* monoclinic TeS<sub>2</sub>O<sub>8</sub> (No. 12), hole transport: HSE06 with spin–orbit coupling largest ratio of power factor to scattering time at 300 K 15 ×10¹⁰ W/(m K² s), largest ratio of power factor to scattering time at 600 K 15 ×10¹⁰ W/(m K² s), largest ratio of power factor to scattering time at 900 K 12 ×10¹⁰ W/(m K² s)
* trigonal strontium aluminum hydride SrAl<sub>2</sub>H<sub>2</sub> (No. 164), conduction-band electrons: r2SCAN with spin–orbit coupling (remark: The undoped crystal's own electrons and holes change the coefficient by 10 μV/K or more up to 10²⁰ per cm³ at 300 K, up to 10²⁰ at 600 K and up to 10²¹ at 900 K, and the second set's often at heavier doping and lower temperature too. Those values hang on the overlap, and on giving electrons and holes the same relaxation time. r2SCAN can close a real gap. HSE06 gives these bands no gap) S (900 K, doping 1e+18 cm⁻³) -32 μV/K, S (900 K, doping 1e+19 cm⁻³) -33 μV/K, S (900 K, doping 1e+20 cm⁻³) -42 μV/K, S (900 K, doping 1e+21 cm⁻³) -57 μV/K
* rhombohedral indium aluminum antimonide InAlSb<sub>2</sub> (No. 160), at 600 kelvin: r2SCAN+rVV10 κ<sub>ph</sub> 6.9 W m⁻¹ K⁻¹, κ<sub>L</sub> (isotopically pure) 6.9 W m⁻¹ K⁻¹, lattice thermal conductivity at a crystallite size of 100 nm 3.9 W m⁻¹ K⁻¹, phonon thermal diffusivity 5.4 mm²/s, ρc_v 1.28 MJ/(m³ K), heat-capacity-weighted anharmonic linewidth-to-frequency ratio in percent 1.3
* tetragonal silver cadmium gallium selenide AgCd<sub>2</sub>GaSe<sub>4</sub> (No. 121): r2SCAN with spin–orbit coupling (remark: The undoped crystal's own electrons and holes change the coefficient by 10 μV/K or more up to 10¹⁸ per cm³ at 900 K, and the second set's often at heavier doping and lower temperature too. Those values hang on the gap, and on giving electrons and holes the same relaxation time. r2SCAN usually makes a gap too narrow. HSE06 gives these bands a gap of 1.39 eV) intrinsic σ/τ along the a axis at 600 K 0.00088 ×10¹⁸ per Ω m s, intrinsic σ/τ along the a axis at 900 K 0.030 ×10¹⁸ per Ω m s, relaxation-time-normalized electrical conductivity of the undoped crystal parallel to the c axis at 600 K 0.00095 ×10¹⁸ per Ω m s, relaxation-time-normalized electrical conductivity of the undoped crystal parallel to the c axis at 900 K 0.032 ×10¹⁸ per Ω m s